DFT results

Calculations on AlAu4Sc2Mg (#166) with r2SCAN+D3(BJ)-ATM yield an electronic density of states near the Fermi level (within about 0.4 eV) of 0.431 states/eV per atom.
Calculations on P replacing As (P_As) (next to 4 Al) in ordered Ga0.5Al1.5NAs (#156) (1/8 substitution) with WC yield an electronic density of states near the Fermi level (within about 0.4 eV) of 0.109 states/eV per atom.